Crystal, Space group, System, Functional, Remark, Result
HfSn₃Se₄S₄, R3m, "SL with (m, n) = (1, 1)", MACE-MPA-0 (machine-learned potential), -, V/N 25.9 Å³/atom
ordered TiMo₀.₅W₀.₅Se₄, P6̄m2, "SL with (m, n) = (2, 2)", DFT (r2SCAN), -, DOS near E_F (about ±0.4 eV) 0.282 states/eV per atom
ordered AlP₀.₇₅As₀.₂₅, Amm2, -, AM05, -, electron effective mass m* 0.30 m₀
GaSe, -, "free-standing 2D crystal, double layer, 180° relative rotation, Se facing a hollow of the other layer", PBE+D3(BJ), -, ionisation energy 5.45 eV
ordered AlP₀.₅As₀.₅, R3m, -, DFT (LDA), doubtful: it includes the strain energy of another functional's geometry, formation enthalpy -0.53 eV per atom
CoIr, P6̄m2, "SL with (m, n) = (1, 1)", DFT (r2SCAN), not the ground state, DOS near E_F (about ±0.4 eV) 0.857 states/eV per atom; spin polarization near the Fermi level -19.16 %; maximum site-projected spin moment 2.070 μ_B
KCuCdS₂, I4̄m2, -, DFT (PBEsol), -, electron effective mass m* 0.20 m₀
CdI₂, -, "free-standing 2D crystal, bilayer, parallel stacking, I above subsurface I", PBE+D3(BJ), -, calculated bandgap 2.36 eV